Computed values

| Crystal | Space group | Case | Theory | Result |
|---|---|---|---|---|
| HfSe2 (hafnium(IV) selenide) | - | nanosheet, +2.4% uniaxial strain in its plane, at right angles to a shortest lattice vector | DFT (LDA) | mean nearest-neighbor separation 2.637 Å; distance between the outermost atomic planes 3.088 Å; shortest Se–X distance (X in the first shell) 2.637 Å; longest Se bond length in the first coordination shell 2.656 Å; lateral strain ε_lat (in-plane) -0.419 % |
| Ge2SiC | P-4m2 | +2% biaxial strain in the (001) plane, other dimensions held | DFT (r2SCAN) | DOS near E_F (about ±0.2 eV) 0.048 states/eV per atom |
| CoCuAl | P3m1 | - | PET-OMat-S (machine-learned potential) | mean atomic volume 12 Å^3/atom |
| Ba3ZrTi2O9 | P-3m1 | - | DFT-PBEsol | elastic tensor component C33 315.6 GPa; elastic tensor component C44 108.7 GPa |